Calculated properties

According to r²SCAN, MgPtAl in F-43m has a volume of 18.5 Å³/atom.
At the GGA-PBEsol level, Ba4PtHg3 in Im-3m shows a density of 8.78 g/cm³ and a states at Fermi level of 0.75 per eV per atom.
At the r²SCAN level, SrAl(HF$_{2}$)F$_{4}$ in C2 shows a magnetic moment of 0.00 μB/atom.
At the r2SCAN+rVV10, averaged at 300 K level, Zr$_{2}$CoIrBi$_{2}$ in P-4m2 shows a mean hole mass of 0.75 mₑ.
At the r²SCAN level, Ti$_{4}$RhPd in Cmmm shows a resistivity at 300 K of a square wire 8 nm wide in r2SCAN of 28.6 μΩ cm.
According to r²SCAN, RbAlW2O8 in P-3m1 has a formation energy of -2.56 eV/atom.
According to r2SCAN+rVV10, mercury monoxide in C2/c has a lowest optical vibration of 60 cm⁻¹, a highest vibration at Γ, with the longitudinal shift of 663 cm⁻¹ and a total width of the hyperbolic ranges of 274 cm⁻¹.
According to HSE, KNaH$_{2}$ in I4$_{1}$/amd has a calculated band gap of 4.29 eV.
At the a calculation of effective masses (r2SCAN on HSE06's structure, without spin-orbit coupling) level, SrCdSn$_{2}$O$_{6}$ in R3 shows a mean hole mass of 4.47 mₑ, a density-of-states mass of the electrons of 0.25 mₑ, an electron mass in the lightest direction of 0.25 mₑ, an electron mass in the heaviest direction of 0.26 mₑ, an electrons' distance to the next band at their edge of 3.13 eV and a density-of-states mass of the holes of 7.03 mₑ.
According to HSE, Na$_{2}$CdSe$_{2}$ in Ibam has a calculated band gap of 2.21 eV.
At the HSE level, Cs$_{2}$Tl$_{2}$V$_{2}$O$_{7}$ in R-3m shows a calculated least direct gap of 3.59 eV.
At the r2SCAN with independent particles and HSE06's gap, at 589 nm level, Zn$_{3}$Al$_{4}$Zr$_{3}$N$_{10}$ in R3m (gap: HSE06, wavelength: 589, thickness: 500) shows a refractive index at 589 nm, if that lies below the direct gap of 2.56 and a birefringence at 589 nm, if that lies below the direct gap of 0.092.